crystal	space group	case	theory	remark	result
NiAl	Pm-3m	interstitial S, most stable site, S next to 4 Ni and 2 Al	DFT-r2SCAN	-	lowest of the three local vibrational mode energies of S (host atoms fixed) 31 meV; second-lowest of the three local vibrational mode energies of S (host atoms fixed) 50 meV; highest of the three localised-mode energies of sulfur (frozen host) 59 meV
CuNi2Ti	Pmmn	r2SCAN structure, axes a < c < b	DFT-r2SCAN	-	specific Sharvin conductance, (111) plane 0.632 ×10¹⁵ S/m²
2H-WS2	P63/mmc	Be on W's site	DD-RSH-CAM	a lower state may be missing	(-/0) defect level above the top of the valence band 0.35 eV; (-/0) defect level below the bottom of the conduction band 1.27 eV; (2-/-) defect level above the top of the valence band 1.06 eV; (2-/-) defect level below the bottom of the conduction band 0.56 eV
polar orthorhombic (Pca21) HfO2 with Si on 3.12% of the cation sites and uncompensated vacancies on 1.56% of the O sites	-	stress-free, one quasi-random Hf31SiO63 cell	r2SCAN+rVV10	-	ECN of Si 5.4; mean bond length around Si 1.809 Å; ECN of Hf 6.6; mean bond length around Hf 2.127 Å; ECN of O 3.3; mean bond length around O 2.107 Å
clean copper (111) surface	-	reaction [C11H19O2]* + Ru(tmm)(CO)3 → [C11H19O2]Ru(tmm)(CO)2* + CO (Ru(tmm)(CO)3 = tricarbonyl(trimethylenemethane)ruthenium) at a full inhibitor layer of 2,2,6,6-tetramethyl-3,5-heptanedione (enol) (bound by Hthd → C11H19O2* + ½ H2; 1.3 per nm²), 1.48 nm² cell, gas at 10 Pa	transition-state theory on rev-vdW-DF2//r2SCAN+rVV10	not checked against measurements; from a constrained structure, not a true saddle; with estimated vibrations	decadic logarithm of the rate coefficient in s⁻¹ for reaction out of the adsorbed state at 250 °C -4.5
O2 molecule at an interstitial site in amorphous InGaZnO with an In:Ga:Zn ratio of 5:1:3	-	at a site beside a void where it rests at charge 0 as a triplet O2 molecule, with O bonded to Zn at 2.40 Å, In at 2.62 Å, and O bonded to no metal	DFT-r2SCAN	a learned potential made the glass; not checked against measurements, and a related check on crystals missed; one site in one model; in a larger cell the conduction band may take its electrons	(-/0) defect level below the bottom of the conduction band 0.18 eV; (2-/-) defect level below the bottom of the conduction band 0.07 eV
aqueous cleavage of the Si-O bond of SiH-O at a corner of the cage Si4O6, whose other corners bear H (a cluster model of hydrogen silsesquioxane) by OH⁻	-	3 further explicit waters, etchant at 1 mol/L, associative path	ωB97M-V/C-PCM//B3LYP-D4	this method missed its lab check; rough, as its top isn't a saddle	ΔG‡(25 °C, largest rise from reactants or any earlier minimum) 48.6 kJ/mol; log10 of the Eyring rate constant per bond (s⁻¹) at 25 °C and 1 M etchant 4.3
substitutional Pt impurity at a lattice site 0.7 Å beneath the (111) surface of Mo	-	-	BEEF-vdW on rescaled rev-vdW-DF2 geometries	the same calculation in rev-vdW-DF2 missed its lab check on pure metals	Pt-for-Mo substitution energy vs. solid platinum and molybdenum -0.53 eV; segregation energy relative to the equivalent site 5.2 Å below the surface (negative if this site is favored) -1.09 eV
thermal ALD of TiAl on Al-terminated γ-TiAl(110) from Ti(N(CH3)2)2Cl2, then AlH3(N(CH3)3)	-	doses: 10 Pa for 2 s then 100 Pa for 10 s, with 5 s purges	a mean-field microkinetic model on RPBE//rev-vdW-DF2 (worse than guessing on published processes)	this model missed its lab check; growth from the precursor alone may be false; the model has no sink for the precursor's carbon, so any that stays limits growth; some by-products' volatility is assumed; saturation is unsure, as dense layers rebuild the surface; the cycles deposit an excess of the co-reactant's metal; the co-reactant alone keeps depositing its own metal	net Al loading per cycle at T = 300 °C 17 atoms/nm²; net Ti loading per cycle at T = 300 °C 0.00 atoms/nm²; net Al loading per cycle at T = 400 °C 570 atoms/nm²; net Ti loading per cycle at T = 400 °C 0.00 atoms/nm²
Ta(NH3)Cl3 adsorbed on N-terminated ε-TaN(10-11)	-	-	rev-vdW-DF2	-	Bader net charge Q_ads -0.19 e; adsorption-induced work function change at a coverage of one adsorbate per 1.12 nm² -1.00 eV; highest harmonic vibrational frequency of the adsorbate 3436 1/cm
GaInO4Zn	P2/m	Al(Zn)–O(i) pair, Ga and Zn ordered in rows, charge -1, on the O site with 2 Ga at 1.89 to 1.90 Å and 2 Zn at 1.99 to 2.34 Å, atom: Zn with 6 O at 2.00 to 2.23 Å, 2.0 Å from the defect	r2SCAN ΔSCF	such values missed their lab check, which had only other elements	Zn 2p core-electron binding energy shift (ΔCEBE) relative to the pristine lattice -0.65 eV; Zn 2p initial-state CLS vs. defect-free bulk -0.80 eV; final-state contribution to the Zn 2p core-level shift relative to the perfect crystal 0.15 eV
gas-phase reaction TiH(OMe)3 → Ti(OMe)2 + MeOH	-	-	CCSD(T)//PBE0-D3(BJ)	not checked against measurements; the saddle lies below the separated products; the products need a change of spin	one-step enthalpic barrier at 298 K 231.6 kJ/mol
methylated amorphous SiO2 (a model of SiOCH), with 2.8 Si-CH3 and 1.4 OH per nm²	-	iodoethane adsorbed, 1.45 nm² cell	r2SCAN+rVV10	one patch of a glass that a learned potential made; the slab may have a lower form	shortest adsorbate–surface I–H distance (I of the adsorbate, H of the surface) 2.67 Å; Q_Bader(adsorbate) 0.04 e
F adlayer on the mixed Al/Rh-terminated RhAl(110) surface	-	1.01 nm² cell	RPBE//rev-vdW-DF2	not checked against measurements; the surface itself rearranges	adsorbate formation energy averaged over the layer, 9.9 nm⁻², with the chemical potential set by F2(g) -3.22 eV
a-Si3N4 slab terminated by NH2 (4.3 nm⁻²) and NH (4.3 nm⁻²)	-	reaction Mo(CO)6 → MoC6O6(NH2)* (in which the surface's Si-N bond parts, with what it took from the surface in brackets) at a full inhibitor layer of CF3COOH (bound by CF3COOH + NH2* → C2O2F3* + NH3; 3.4 per nm²), less one molecule per cell,, 1.16 nm² cell, gas at 10 Pa	transition-state theory on optB88-vdW//r2SCAN+rVV10	not checked against measurements; its edge-sharing tetrahedra may be unusually reactive; one patch of a glass that a learned potential made; the slab has a lower form; with estimated vibrations	common logarithm of the net per-site reaction rate in s⁻¹ at 150 °C, competition from other reactions ignored -18.0; common logarithm of the net per-site reaction rate in s⁻¹ at 250 °C, competition from other reactions ignored -14.6; common logarithm of the net per-site reaction rate in s⁻¹ at 350 °C, competition from other reactions ignored -12.3
HfO2 in the polar orthorhombic Pca2_1 structure with La replacing 12.5% and Ti replacing 6.25% of the cations, charge-balanced by vacancies on 3.12% of the O sites	-	stress-free, one quasi-random Hf26La4Ti2O62 cell, lowest unconstrained path found for polarization reversal in 32 formula units	DFT (LDA)	not checked against measurements; the polar phase is strongly distorted; its saddle is one of uniform reversal	polarization reversal barrier 14.3 meV per formula unit
gas-phase release of a singly charged oxygen cation from IrO2⁺ to form IrO	-	-	ωB97M-V//ωB97X-D3(BJ)	not checked against measurements; includes a large, rough spin-orbit shift; a ground state's spin is unsure	dissociation energy D_0 8.38 eV
CO⁺ + Ni(CO)3 + 2e⁻ fragmentation channel of gas-phase Ni(CO)4 under electron impact	-	-	ωB97M-V//ωB97X-D3(BJ)	not checked against measurements	thermochemical threshold at 0 K 15.19 eV
Si-Sn bond oxidation in SiGeSn (modeled as a Si(OH)3-SnH3 cluster) by peracetic acid (PAA) in aqueous solution	-	3 further explicit waters, etchant at 1 mol/L, multistep oxidation	ωB97M-V/SMD//B3LYP-D4	this method missed its lab check	ΔG‡(25 °C, largest rise from reactants or any earlier minimum) 62.8 kJ/mol; log10 of the Eyring rate constant per bond (s⁻¹) at 25 °C and 1 M etchant 1.8; log_10 of the per-bond second-order Eyring rate constant (M⁻¹ s⁻¹) at 25 °C in the dilute limit 1.8
amorphous InGaZnO_x (In/Ga/Zn molar ratio 3/1/2)	-	O atom (bonded to 2 Ga and 1 Zn at 1.84 to 2.02 Å), defect-free, quenched sample 6	HSE06 on r2SCAN geometries	such values missed their lab check; a learned potential made the glass	electric quadrupole coupling constant C_Q of the O-17 nucleus -3.07 MHz
one Na atom on freestanding graphene containing a 55-77 Stone-Wales defect	-	at the transition state for passing through	r2SCAN+rVV10	-	distance of the atom from the monolayer mid-plane 0.18 Å; Bader charge on the Na atom 0.82 e; Hirshfeld magnetic moment of Na 0.01 Bohr magnetons; net spin moment 1 Bohr magnetons; shortest Na–C interatomic distance 2.10 Å; energy required to deform the sheet 8.24 eV
polar dissociation of an isolated NbF5(C2H4) molecule to NbF5⁻ and C2H4⁺ by electron impact	-	-	PBE0-D3(BJ)//ωB97X-D3(BJ)	not checked against measurements	thermochemical threshold at 0 K 8.73 eV
GaN (space group P6_3mc) doped with 6.1×10²⁰ cm⁻³ of Si replacing 1.39% of the Ga atoms	-	periodic array of neutral dopants, at the undoped r2SCAN lattice, no spin-orbit coupling	TASK on r2SCAN geometries	not checked against measurements	EF − E_CBM of the pure host at equal electron concentration with a homogeneous compensating background charge 0.947 eV
loss of one Cl atom from adsorbed SiBr2Cl to the surface, forming SiBr2* and Cl*, on Si-terminated TaSi2(10-12)	-	-	harmonic transition-state theory on optB88-vdW//rev-vdW-DF2	the same calculation in rev-vdW-DF2 missed its lab check on barriers	lg(k_fwd/s⁻¹) at 200 °C 11.0; lg(k_fwd/s⁻¹) at 300 °C 11.2; lg(k_fwd/s⁻¹) at 400 °C 11.4; log10 of the reverse rate constant in s⁻¹ at 300 °C, per site at unit coverages 9.7